Task: estimate the RPBE-D3//r2SCAN+rVV10 result for GaF3 adsorbed on hydroxylated α-Al2O3(0001), with 15.3 bridging OH per nm² (coverage 0.73 per nm², intact) (remark: not checked against measurements).
Answer: ΔE_ads (negative means binding) -2.22 eV

Task: estimate the RPBE-D3//r2SCAN+rVV10 result for NiCp2 adsorbed on Si(100)-(2×1), with one OH and one H on each dimer, and every OH on the same side of the row (0.85 intact molecules per nm²) (remark: not checked against measurements; at best metastable, as a reacted form is lower in r2SCAN+rVV10).
Answer: ΔE_ads (negative means binding) -0.53 eV

Task: estimate the HSE06-D3//r2SCAN+rVV10 result for GaBr₃-adsorbed α-cristobalite SiO₂ (101) surface, 4.9 single silanol groups/nm² (0.61 intact molecules per nm²) (remark: the same calculation in r2SCAN+rVV10 missed its lab check; counts from the monomer, though the vapour can be largely dimers).
Answer: ΔE_ads (negative means binding) -1.31 eV

Q: What does r2SCAN+rVV10 give for MgCp2 adsorbed on amorphous HfO2 with 6.7 OH per nm² (0.84 intact molecules per nm²) (remark: not checked against measurements; partly dissociated, with a bond stretched by over 18%; one small patch, and a learned potential made the glass)?
A: The ΔE_ads (negative means binding) is -1.66 eV.